Calculated properties

1. thortveitite-type Ca2As2O7 (space group C2/m): G0W0@r2SCAN calculated G0W0 band gap used for the scissor correction of the spectrum 6.98 eV, calculated fundamental band gap from G₀W₀ 6.98 eV
2. mercury thioindate thiospinel: the Wannier-Mott model (on r2SCAN's masses and permittivity) exciton radius in the hydrogenic Wannier-Mott model 43.6 Å, E$_b$ (Wannier-Mott) 0.022 eV
3. monoclinic Cd$_5$Zr$_2$Se$_4$Cl$_{10}$ (space group P2, No. 3): r2SCAN+rVV10 CBM effective mass 0.28 m₀
4. monoclinic BeGeF$_4$ (space group P2$_1$, No. 4): r²SCAN electronic dielectric constant 2.36, lowest optical phonon frequency ω$_{opt}$(Γ) 50 cm^-1, ω$_{max}$(Γ) with LO–TO splitting 969 cm^-1
5. TlCaCl3 (space group Pnma): G0W0@r2SCAN (with r2SCAN's spin-orbit coupling added) calculated spin-orbit-corrected G0W0 minimum direct gap 6.64 eV, calculated offset of the smallest direct gap above the band gap in G0W0 with SOC 0.08 eV
6. tetragonal TaH (tantalum monohydride) (space group P4/mbm, No. 127), no spin: r²SCAN formation energy from the elements -0.14 eV atom⁻¹
7. trigonal Lu$_2$WO$_3$F$_6$ (space group P3c1, No. 158): r²SCAN theoretical density 5.62 g/cm^3, energy above the convex hull of competing phases 81 meV/atom, cohesive energy of the solid 6.15 eV atom⁻¹
8. trigonal Na$_2$PbF$_6$ (sodium hexafluoroplumbate(IV)) (space group P$\bar{3}$1m, No. 162): HSE calculated band gap 5.65 eV